low-density amorphous InGaZnO4 (4.75 g/cm³), In atom (neighbours O at 2.05, 2.11, 2.19, 2.23 and 2.34 Å; H at 2.13 Å; nearest metal Zn at 3.01 Å; 2.13 Å from the defect) at an O vacancy holding one H (charge 0; as H on metal; the missing O was bonded to 2 In and 1 Zn; nearest metals In at 2.1 Å, Zn at 2.2 Å, In at 2.4 Å, Ga at 3.1 Å and Ga at 3.8 Å) by DFT-r2SCAN (remark: not checked against measurements; a learned potential made the glass; it may ionize in a larger cell; this method's Ga and In couplings were 30 to 70% too small in two measured radicals; the isotropic part lacks core polarization; this form is never the stable one in HSE06) -> a_iso(¹¹⁵In) 147 MHz, principal ¹¹⁵In hyperfine coupling constant of least magnitude 140 MHz, ¹¹⁵In A-tensor principal value (middle by absolute value) 141 MHz, ¹¹⁵In hyperfine coupling tensor principal component (largest in magnitude) 162 MHz